Calculated properties

Crystal  Space group  Theory  Remark  Energy of mixing from AgCdGaSe3 and CuCdGaSe3 in the Cm structure [meV/atom]
CuAgCd2Ga2Se6  P1  B3LYP  doubtful: it includes the strain energy of another functional's geometry  4.939